Compound; Space group; Method; L* (CIELAB colour); Color coordinate a*; b*; Chroma C*
Ni3Zn4; R-3m; DFT-r2SCAN; 78; 3; 11; 12
orthorhombic Cu2Ag2Au3; Cmmm; DFT-r2SCAN; 86; 1; 11; 11
Ti5Si3O; P63/mcm; DFT-r2SCAN; 77; -1; 3; 4
Au3Sb2Te2; P-1; r2SCAN+rVV10; 77; -1; 1; 2
tetragonal Zr4RhAg; P4/mmm; DFT-r2SCAN; 81; -1; 1; 1
orthorhombic Nb12IrAl3; Pmmm; DFT-r2SCAN; 84; 0.00; 4; 4
tetragonal SrSc2Pt3; P4/mmm; DFT-r2SCAN; 80; 0.00; 15; 15
cubic LaY6Te8; Fm-3m; r2SCAN+rVV10; 49; -9; -10; 14